A (10-10)-oriented surface of trigonal Co2AlSi2 in P-3m1 (10.1 Å film) was studied in v2-sregTM, where its electronic density of states near the Fermi level (within about 0.2 eV) equals 0.510 states/eV per atom. Within OFR2, cubic Ti2NbIn in Fm-3m is found to have an electronic density of states near the Fermi level (within about 0.2 eV) of 0.890 states/eV per atom and an average electron speed at the Fermi level of 3.539 10⁵ m/s. A (010)-oriented surface of monoclinic PtNi2Cu3 in Cm (5.2 Å film) was studied in HSE03, where its electronic density of states near the Fermi level (within about 0.2 eV) equals 0.279 states/eV per atom, its spin polarization ratio near the Fermi energy equals -0.63 % and its maximum local spin moment equals 1.022 Bohr magnetons. Within HSE, a (11-20)-oriented surface of rhombohedral Mg3Y4Bi in R-3m (8.0 Å film) is found to have an electronic density of states near the Fermi level (within about 0.2 eV) of 0.728 states/eV per atom. monoclinic HfAu5 in C2/m was studied in GGA-PBEsol, where its electronic density of states near the Fermi level (within about 0.2 eV) equals 0.433 states/eV per atom, its modulus of rigidity (Hill average) equals 36.19 GPa, its isotropic Young's modulus in the Voigt–Reuss–Hill (VRH) scheme equals 101.2 GPa, its Poisson's ratio (Hill) equals 0.399, its longitudinal wave velocity of the polycrystalline aggregate equals 3.420 km/s and its transverse elastic wave velocity in the polycrystal equals 1.403 km/s. A (100)-oriented surface of tetragonal CoPdP in P4/nmm (8.9 Å film) was studied in HSE, where its electronic density of states near the Fermi level (within about 0.2 eV) equals 0.250 states/eV per atom. A (010) thin film of Mn5Fe (about 11 Å thick, with Cr for the outermost Mn) was studied in LDA (remark: doubtful), where its electronic density of states near the Fermi level (within about 0.2 eV) equals 1.400 states/eV per atom, its spin polarization ratio near the Fermi energy equals -3.20 % and its maximum local spin moment equals 1.301 Bohr magnetons. A (100)-oriented surface of tetragonal Ca2Ir2In in P4/mbm (13.7 Å film) was studied in GGA-PBEsol, where its electronic density of states near the Fermi level (within about 0.2 eV) equals 0.501 states/eV per atom. Within GGA-PBEsol, a (10-11)-oriented surface of rhombohedral Ni3Si4 in R-3m (9.3 Å film) is found to have an electronic density of states near the Fermi level (within about 0.2 eV) of 0.433 states/eV per atom. A (110) film of W2IrRh (about 8 Å thick, with Ni for the outermost Rh) was studied in HSE, where its electronic density of states near the Fermi level (within about 0.2 eV) equals 0.555 states/eV per atom. rhombohedral IrCo2Pt in R-3m was studied in GGA-PBEsol, where its electronic density of states near the Fermi level (within about 0.2 eV) equals 1.418 states/eV per atom, its average electron speed at the Fermi level equals 3.145 10⁵ m/s, its spin polarization ratio near the Fermi energy equals -16.06 % and its maximum local spin moment equals 1.702 Bohr magnetons. tetragonal Ti4FeZn in P4/mmm was studied in PBEsol+SOC, where its electronic density of states near the Fermi level (within about 0.2 eV) equals 0.688 states/eV per atom.